Computed values

[HSE06] triclinic RhIr₃S₆ in P1̄: volume = 15.6 Å³/atom
[Boltzmann equation in r2SCAN] orthorhombic Rb₂Pt₃S₄ in Fmmm, temperature: 300: mean lattice thermal conductivity at 300 K by the Boltzmann equation in r2SCAN = 2.22 W/(m K), lattice thermal conductivity in its worst direction at 300 K by the Boltzmann equation in r2SCAN = 0.36 W/(m K), ratio of the best direction's lattice thermal conductivity to the worst's at 300 K by the Boltzmann equation in r2SCAN = 9.78, mean width of the phonons, as a share of their frequency, in r2SCAN at 300 K = 2.0 %, share of the lattice thermal conductivity that is tunnelling between modes in r2SCAN at 300 K = 5.00 %
[r2SCAN] monoclinic Be₅O₅H in Cm: electronic permittivity by r2SCAN = 2.85
[HSE06] trigonal LaMgZnNbN₄ in P3₁: computed least direct gap = 3.47 eV, computed band gap with spin-orbit coupling = 3.10 eV
[HSE06+D3] tetragonal Cu₂ZnTiTe₄ in I4̄2m: volume = 26.4 Å³/atom
[HSE06] W2Se3S in P63/mmc: computed least direct gap = 1.78 eV
[HSE06, on the structure from r2SCAN+U] R-phase bismuth ferrite: electronic permittivity = 6.31
[r2SCAN+D4] rhombohedral CuBS in R3m: volume = 13.1 Å³/atom
[r2SCAN] monoclinic AgAl₂Si₂As₅ in C2: computed band gap = 1.27 eV
[r2SCAN+U] monoclinic NaCu₃Ti₂O₆ in C2/m: electronic permittivity = 5.87, lowest optical vibration at Γ = 50 cm⁻¹, highest vibration at Γ, with the longitudinal shift = 760 cm⁻¹, lowest polar vibration = 128 cm⁻¹, static birefringence = 1.48
[PBEsol] cubic PdBi₂ in Fm3̄m: shear modulus = 25 GPa, Young's modulus = 68 GPa
[HSE06, on the structure from r2SCAN+U, of the electrons alone, at long wavelengths] monoclinic nickel metavanadate (NiV₂O₆) in C2/m: refractive index = 2.233, birefringence = 0.214
[r2SCAN] Na2Mg2Al(PO4)3 in C2: static dielectric constant = 4.7
[r2SCAN] HfTaSi in Fmmm: shear modulus = 127 GPa, Young's modulus = 309 GPa
[HSE06] CsSi8H in P21/m: computed band gap = 1.45 eV
[r2SCAN] CuBe3Al2 in P63/mmc: density = 3.69 g/cm³, energy above competing phases = 34 meV/atom, cohesive energy = 3.82 eV/atom, states at Fermi level = 0.20 per eV per atom